{"compound": "CaMn2Si2N", "space_group": "I4/mmm", "method": "MS2", "remark": "not the ground state", "magnetic moment [Bohr magnetons per atom]": 0.71}
{"compound": "intermetallic Ag₅Al", "space_group": "P-62m", "method": "r2SCAN+SOC", "density of states N(E) averaged over approximately EF ± 0.2 eV [states/eV per atom]": 0.254}
{"compound": "TaMo5", "space_group": "P2/m", "system": "+1% uniaxial strain along [100]", "method": "WC", "density of states N(E) averaged over approximately EF ± 0.2 eV [states/eV per atom]": 0.507, "E_strain [meV per atom]": 1.485, "axial stress under uniaxial loading (tensile positive) [GPa]": 2.825}
{"compound": "intermetallic TaVSn", "space_group": "Imma", "method": "r²SCAN", "density of states N(E) averaged over approximately EF ± 0.4 eV [states/eV per atom]": 0.722}